Computed values

When BaLa2TiO6 (R32, #155) is calculated with LDA, the volume is 17 Å³/atom.
When YReIr2Si2 (Cmmm, #65) is calculated with PET-OMat-S (machine-learned potential), the volume is 17 Å³/atom.